Calculations on an O atom (bonded to 2 In and 2 Zn; 2.53 Å from the defect) at an O vacancy holding one H (charge +1; as H on metal; the missing O was bonded to 2 In and 2 Zn; nearest metals Zn at 2.0 Å, In at 2.1 Å, Zn at 2.1 Å, In at 2.5 Å and Zn at 2.9 Å) in In-Zn-O in the amorphous phase (In:Zn at. ratio 1:2) with LAK on r2SCAN geometries (remark: such values missed their lab check; a learned potential made the glass) yield a quadrupole coupling C_Q of ¹⁷O of -3.10 MHz.

Calculations on the etch step (*GeH)(*Si)2Si(OH) + HF(g) → (*GeH)(*Si)2SiF + H2O(g) (HF replacing OH) on Si$_{0.5}$Ge$_{0.5}$(100) with Si–OH and Ge–H on every dimer, alternating between the two sides of the row (Si site with initial bond lengths Si–O 1.66 Å, Si–Si 2.35 and 2.36 Å, Si–Ge 2.47 Å, cleavage of the 1.66 Å bond, 1.22 nm² surface cell) with r2SCAN+rVV10 (remark: not checked against measurements; one random arrangement of the alloy) yield an adsorption energy before reaction (negative if bound) of -0.70 eV, a reaction energy (from the separated reactants to the separated products) of -0.40 eV, a reaction energy (from the separated reactants to the adsorbed products, before desorption) of -0.86 eV and a desorption energy of the gaseous product of 0.47 eV.

With r2SCAN, we obtain for decohesion between adjacent (001) planes in barium titanate in P4mm, #99 (tetragonal perovskite structure, cut at a 1.97 Å interplanar spacing, O and Ba terminations on opposite sides) (remark: not checked against measurements; in r2SCAN the structure is unstable, or nearly so, even before it's strained; may depend on the slab's thickness) a relaxed work of separation (both faces together, in the 1×1 cell) of 2.71 J/m², a rigid work of separation (both faces together, unrelaxed) of 3.10 J/m² and a rigid work of separation per broken bond of 0.76 eV.

Calculations on an O atom (bonded to 3 Ga; 3.17 Å from the defect) at an O vacancy with one H 3.2 Å away (charge -1; as H on metal; the missing O was bonded to 3 Ga; the metals nearest to the vacant site are Ga at 1.6 Å, In at 1.8 Å, Ga at 2.1 Å, Ga at 3.1 Å and Ga at 3.4 Å) in In-Ga-O in the amorphous phase (In:Ga at. ratio 1:5) with HSE06 on r2SCAN geometries (remark: such values missed their lab check; a learned potential made the glass; metals trap two of the electrons, and in HSE06 such forms are almost never as stable as charge +1) yield a quadrupole coupling C_Q of ¹⁷O of 6.34 MHz.

With PBEsol on HSE06 geometries, we obtain for the complex formed by an Al-for-Zr substitution and an Y-for-Zr substitution in ordered Hf$_{0.5}$Zr$_{0.5}$O$_{2}$ in Pc, #7 (polar orthorhombic phase, Hf and Zr in alternate (001) planes, charge -1, spin 1/2, about C1 symmetry, nucleus: O with 1 Al at 1.91 Å, 1 Hf at 2.30 Å and 1 Y at 2.58 Å, with the most spin) (remark: this charge is never the stable one) an isotropic ¹⁷O hyperfine coupling a of -29.8 MHz, an axial ¹⁷O hyperfine coupling b (A∥ = a + 2b) of -88.2 MHz, a quadrupole coupling eQVzz/h of ¹⁷O of -8.72 MHz and a net spin on the atom (in its Voronoi cell) of 0.587 electrons.

With LAK on r2SCAN geometries, we obtain for a Ga atom (bonded to 4 O at 1.84 to 1.90 Å) (the higher in coupling of 2 such) in amorphous indium gallium zinc oxide with an atomic ratio of In:Ga:Zn = 2:3:1 (defect-free quenched configuration #6) (remark: such values missed their lab check; a learned potential made the glass) a quadrupole coupling C_Q of ⁷¹Ga of 14.0 MHz.

With BEEF-vdW on rev-vdW-DF2 geometries, we obtain for an ordered monolayer of the sulfonic acid C4H10O3S (R-SO3H → RSO3* + H*, R = butyl, H* on a surface anion) on adsorbate-free hexagonal-phase La$_{2}$O$_{3}$(0001) (4.99 molecules per square nanometre, with 2 in the computational cell) (remark: this kind of calculation missed its lab check; such changes were mostly too negative; includes a rearrangement of the surface) a change in work function on coating (the step in the vacuum level, with no band bending) of -0.64 eV.

Calculations on an extra N atom in amorphous TaC (in one cell, at the most stable site, with nearby atoms Ta 2.08, Ta 2.15, Ta 2.16, Ta 2.26, Ta 2.39 Å away, without zero-point energy) with r2SCAN (remark: not checked against measurements; a cell of the glass isn't fully settled; a learned potential made the glass) yield a solution energy at the most stable site (per atom, from N2 gas) of -1.49 eV.